PBE predicts that the (10-10) surface of ZnMg$_{5}$O$_{6}$ [P31m] (film 14.9 angstroms in thickness) has a mean nearest-neighbor separation of 1.963 Å, a slab thickness d between the centres of the outermost atoms of 13.26 Å and a separation of the closest pair of atoms of 1.904 Å.
PBEsol gives the (001) surface of NbAl12 [Im-3] (7.6 Å film) a mean nearest-neighbor separation of 2.706 Å, a slab thickness d between the centres of the outermost atoms of 6.396 Å and a separation of the closest pair of atoms of 2.647 Å.
PBE predicts that the (101) surface of Cu$_{6}$Sr$_{2}$P$_{5}$ [I4/mmm] (film 12.2 angstroms in thickness) has a mean nearest-neighbor separation of 2.456 Å, a slab thickness d between the centres of the outermost atoms of 11.56 Å and a separation of the closest pair of atoms of 2.294 Å.
r2SCAN gives the (11-20) surface of GaAl4Sb5 [R3m] (4.3 Å film) a mean nearest-neighbor separation of 2.610 Å, a slab thickness d between the centres of the outermost atoms of 2.732 Å and a separation of the closest pair of atoms of 2.601 Å.
PBE gives the (110) surface of MgO [Fm-3m] (9.0 Å film) a mean nearest-neighbor separation of 2.046 Å, a slab thickness d between the centres of the outermost atoms of 7.421 Å and a separation of the closest pair of atoms of 2.015 Å.
PBE predicts that the (11-20) surface of Ru$_{2}$N [R-3m] (film 5.5 angstroms in thickness) has a mean nearest-neighbor separation of 1.881 Å, a slab thickness d between the centres of the outermost atoms of 6.130 Å and a separation of the closest pair of atoms of 1.820 Å.
PBE predicts that the (11-20) surface of WC-type NbN (film 5.9 angstroms in thickness) has a mean nearest-neighbor separation of 2.115 Å, a slab thickness d between the centres of the outermost atoms of 4.228 Å and a separation of the closest pair of atoms of 2.053 Å.
PBE predicts that the (11-20) surface of CrNaSe$_{2}$ [R-3m] (film 5.7 angstroms in thickness) has a mean nearest-neighbor separation of 2.590 Å, a slab thickness d between the centres of the outermost atoms of 4.275 Å and a separation of the closest pair of atoms of 2.431 Å.